DFT results

hydroxylated monoclinic ZrO2(-111), with 4.5 bridging OH per nm², reaction O-Zr(C5H5)(NMe2)2* + O3 → O-Zr(NMe2)2(C5H5O3)* (oxidant's insertion; following O-H* + ZrCp(NMe2)3 → O-Zr(C5H5)(NMe2)2* + HNMe2; the grafted Zr is bonded to two O of the surface), 1.33 nm² cell / r²SCAN+rVV10 / C–O bond distance in the final state (FS) for the shorter of the two new bonds 1.44 Å / larger of the two new carbon–oxygen bond lengths in the product structure 1.44 Å
amorphous HfO2 with 6.7 OH per nm², reaction butanal → butanal* (bound by its C and its O), 1.19 nm² cell / r²SCAN+rVV10 (remark: one patch of a glass that a learned potential made) / length of the new C-O bond in the product 1.54 Å / length of the new O-Hf bond in the product 2.08 Å
hydrogen-terminated 4H-SiC(000-1) with one C-H bond per top-layer C atom, etch step (*Si)3CH + H2O(g) → (*Si)3C(OH) + H2(g) (H2O replacing H), 0.98 nm² cell / r²SCAN+rVV10 (remark: on the hexagonally stacked one of this polytype's two terraces) / length of the newly formed C–O bond in the product 1.48 Å
hydroxylated α-cristobalite SiO2(101) with 4.9 single silanols per nm², reaction O-AlMe(OiPr)* + O3 → O-Al(OiPr)(CH2-OOOH)* (oxidant's insertion; following O-H* + AlMe2(OiPr) → O-AlMe(OiPr)* + CH4; the grafted Al is bonded to one O and one OH of the surface), 1.63 nm² cell / r²SCAN+rVV10 / C-O bond length of the newly formed bond in the product 1.49 Å / H-O bond length of the newly formed bond in the product 0.97 Å